Computed values

AlSn (P-6m2, hexagonal), -4.5% axial strain in the [0001] direction by DFT (LDA) => lowest q = 0 optical phonon frequency ν_opt (minus sign if imaginary) 125.2 cm^-1
W4TaSi7 (Amm2), at 4 GPa by DFT-r2SCAN => N(E) within ~0.4 eV of E_F 0.313 states/eV per atom
PdCo3Si2 (P-3m1, trigonal), under 3 GPa pressure by DFT-PBEsol => total magnetic moment per atom 0.18 μB per atom
TiTaNbCo9 (Amm2, orthorhombic), -1% axial strain in the [100] direction by DFT-PBE => lattice parameter a 3.584 angstrom, b-axis lattice constant 5.122 angstrom, cell length c 15.37 angstrom, mean nearest-neighbor separation 2.538 angstrom, d_min(Co–first shell) 2.524 angstrom, distance from cobalt to the furthest atom in its first coordination sphere 2.593 angstrom
KAgAlF5 (Pmmm), +1.12% shear strain between [001] and [100] by DFT-PBE => m_e* 0.65 m_e
Rb2PbPBr (Cmmm, orthorhombic) by SCAN => formation enthalpy -0.71 eV per atom
MoSiC2 (P63mc, hexagonal), (10-10) in-plane biaxial strain of +2% by AM05 => N(E) within ~0.2 eV of E_F 0.372 states/eV per atom
CdGa (Pnma, orthorhombic) by DFT-r2SCAN => N(E) within ~0.2 eV of E_F 0.335 states/eV per atom
Ni4AgCuSn2 (R-3m, rhombohedral), (0001) in-plane biaxial strain of -0.8% by DFT-PBE => lattice parameter a 4.267 angstrom, cell length c 21.36 angstrom, ρ 9.520 g cm⁻³, mean nearest-neighbor separation 2.579 angstrom, d_min(Sn–first shell) 2.582 angstrom, distance from tin to the furthest atom in its first coordination sphere 3.045 angstrom
Mg2ZnO3 (I4/mmm, tetragonal), (001) in-plane biaxial strain of +0.8% by rigid-ion Morse (force field) => atomic volume 9.5 A^3/atom
GaH2F (P4/mmm) by PET-MAD-S 1.6 (machine-learned potential) => lowest q = 0 optical phonon frequency ν_opt (minus sign if imaginary) 131.1 cm^-1
WSeTe, freestanding sheet by DFT-PBEsol => lattice parameter a 3.380 angstrom, b-axis lattice constant 5.829 angstrom, mean nearest-neighbor separation 2.584 angstrom, vertical distance between the top and bottom atoms 3.769 angstrom, d_min(W–first shell) 2.522 angstrom, distance from tungsten to the furthest atom in its first coordination sphere 2.712 angstrom
Mn6AgZnN2 (P4/mmm, tetragonal), +1.6% axial strain in the [100] direction by DFT-PBEsol => N(E) within ~0.2 eV of E_F 0.820 states/eV per atom, spin polarisation in the vicinity of the Fermi level -13.20 %, largest local spin magnetic moment μ_spin 3.168 μB, total energy per atom referenced to zero strain 2.142 meV atom⁻¹, uniaxial tensile stress (negative in compression) 3.871 GPa
GaIn2N2As (P3m1, trigonal) by MACE-MPA-0 (machine-learned potential) (remark: without LO-TO splitting) => highest phonon wavenumber at q = 0 (without LO–TO splitting) 535 cm^-1
AgAu2 (Immm, orthorhombic), (001) in-plane biaxial strain of -1.5% by PET-OMat-S (machine-learned potential) => atomic volume 17.7 A^3/atom
PtSe, sheet, on the lattice of PtTe by rev-vdW-DF2 => work function Φ 5.25 eV